Calculations on Hf₄SiP (P4/mcc) with PET-OMAD-S (machine-learned potential) yield a mean atomic volume of 17.8 Å3/atom.

With DFT-r2SCAN, we obtain for the (110) surface plane of frankdicksonite (BaF₂) (10.9 Å thick film) a conduction band minimum below the vacuum level of 0.33 eV.

Calculations on a neutral Cu interstitial defect in In₄P₂AsSb (Cm) (32-atom simulation cell) with DFT-PBEsol yield a computed energy gap between occupied and unoccupied states of 0.000 eV.

Calculations on Ag₂SiTe₃ (Imm2) with SCAN (remark: doubtful: it includes the strain energy of another functional's geometry) yield a formation enthalpy of -0.04 eV/atom.

Calculations on a neutral Na vacancy defect in Cs₂NaMnH₆ (P3̄m1) (60-atom simulation cell, with respect to the elemental phases) with DFT-PBEsol yield a ΔE_f of 0.97 eV.

Calculations on a (100) film of YbCu2Si2 (about 8 Å thick, with Au for the outermost Cu) with DFT-PBEsol yield a mean nearest-neighbor separation of 2.459 Å, an out-of-plane distance between the outermost atoms of 6.495 Å and a nearest-neighbour distance from a substitution site to the rest of the slab of 2.376 Å.

Calculations on Sb on the Te site (site 3 of 5) in a sheet of In₂Ga₄Te₅Se (on 1 of 15 sublattice sites) with HSE12 yield a computed widest band gap in the vicinity of the Fermi level of 1.685 eV, a total magnetic moment per cell of 1 Bohr magnetons and a maximum local spin moment of 0.283 Bohr magnetons.

With GFN1-xTB (tight binding), we obtain for a neutral Ge self-interstitial in SnGe₈C (Cm) (30-atom simulation cell) a near-Fermi-level density of states (DOS, window half-width ≈ 0.4 eV) of 0.292 states/eV per atom.

With WC, we obtain for the (0001) surface of Pt2Te (P63/mmc) (17.4 Å film) a near-Fermi-level density of states (DOS, window half-width ≈ 0.2 eV) of 0.399 states/eV per atom.

With SevenNet-0+D3(BJ) (machine-learned potential), we obtain for a neutral H interstitial in Ca2NH (Fd-3m) (32-atom cell, from the pure elements) a ΔE_f of -0.15 eV.

With MACE-MPA-0 (machine-learned potential), we obtain for Ir₈Rh₂Co (C2/m) a Hill shear modulus of 201.3 GPa, a Young's modulus E in the Hill approximation of 513.0 GPa, a Hill-averaged Poisson ratio of 0.274, a longitudinal sound velocity v_l (polycrystalline) of 5.788 km/s, a S-wave velocity of the polycrystalline material of 3.228 km/s and a Debye temperature from elastic constants of 443.1 K.

Calculations on a neutral Sr vacancy (site 3 of 3) in BaSr3Zn2 (C2/m) (36-atom cell) with DFT-HSE06 yield a near-Fermi-level density of states (DOS, window half-width ≈ 0.4 eV) of 0.942 states/eV per atom.

Calculations on MgAlGaO₄ (Cm) with DFT-PBEsol yield a mean atomic volume of 9.9 Å3/atom.

Calculations on HgZn₂S₃ (P3m1) with DFT (LDA) yield a lowest optical phonon frequency at Γ (imaginary shown as negative) of 27.55 1/cm.

Calculations on Cu on the Ag site in Mg₄RhAg (P4/mmm) (on 1 of 4 sublattice sites) with MS-PBEl (remark: doubtful: it includes the strain energy of another functional's geometry) yield an energy of substitution of 0.44 eV.

Calculations on CdZn2SeTe2 (Cm) with DFT-r2SCAN yield a cell parameter a of 14.33 Å, a cell parameter along the b axis of 4.304 Å and a cell parameter along the c axis of 6.111 Å.